Task: estimate the r2SCAN result for the fcc Cu(111) / fcc Ir(111) junction (the lowest in energy of 3 small samples, listed from the bottom up, matched at 13:12 surface cells, strained by up to 1.7%, each crystal's close-packed rows turned from the last one's by 16°, with about 25% of the atoms exchanged at random between the two interfacial planes) (remark: the mixing is imposed, and needn't be stable).
Answer: minimum Cu-Ir distance between the bottom Cu layer and the top Ir layer 2.41 Å

Q: What does r2SCAN give for Cu-decorated Σ11 (113)[1-10] STGB of FCC Ir (Ir-site substitution, solute areal density 2.72 nm⁻²)?
A: The d_min(Cu-Ir) is 2.54 Å, the q_Bader(Cu solute) is 0.37 e and the segregation-induced normal expansion of the grain boundary, relative to the undecorated boundary is -0.04 Å.